Calculated properties

Within PBEsol, Sc2Ir6B (Fm-3m) is found to have a formation energy of -0.7 eV/atom. Within PET-OMat-S (machine-learned potential), the Ba-Y-Ag compound BaY2Ag3 (P4/mmm) is found to have a formation energy of -0.3 eV/atom. YGaN2 (P3121) was studied in vdW-DF (remark: doubtful: it includes the strain energy of another functional's geometry), where its formation energy equals -1.1 eV/atom. Within MS2, MgAlInTe4 (Ama2) (remark: doubtful: it includes the strain energy of another functional's geometry) is found to have a formation energy of -0.5 eV/atom. Within MACE-MPA-0 (machine-learned potential), Ti2Co2NiSi4 (titanium cobalt nickel silicide) (P-3m1) is found to have a formation energy of -0.5 eV/atom. the Mg-Y-Cu compound MgYCu (P-62m) was studied in r2SCAN, where its formation energy equals -0.2 eV/atom. Within r²SCAN+rVV10, CuAg3Mo2Te8 (copper silver molybdenum telluride) (F222) is found to have a formation energy of -0.1 eV/atom. Within LDA, Hf4SeS3Te4 (Cm) (remark: doubtful: it includes the strain energy of another functional's geometry) is found to have a formation energy of -1.2 eV/atom. Within PBEsol+D3(BJ), As2Ga3InSb2 (Cm) (remark: doubtful: it includes the strain energy of another functional's geometry) is found to have a formation energy of -0.1 eV/atom. the Ag-Ga compound Ag5Ga4 (I4/mmm) was studied in GAM (remark: doubtful: it includes the strain energy of another functional's geometry), where its formation energy equals -0.1 eV/atom. Ag2AsBaSbSr (Imm2) was studied in PBEsol, where its formation energy equals -0.8 eV/atom. the V-Mo compound V3Mo (Immm) was studied in r²SCAN+rVV10, where its formation energy equals -0.1 eV/atom. Within LDA, K2YScTe8 (P422) is found to have a formation energy of -0.9 eV/atom. NaLiReI6 (sodium lithium rhenium iodide) (P312) was studied in r2SCAN (remark: not the ground state; doubtful: it includes the strain energy of another functional's geometry), where its formation energy equals -0.8 eV/atom. Within LDA, BaCs2F2SrTe2 (P4mm) is found to have a formation energy of -2.3 eV/atom. Within r2SCAN, La2YNi (Pnma) (remark: doubtful: it includes the strain energy of another functional's geometry) is found to have a formation energy of -0.2 eV/atom.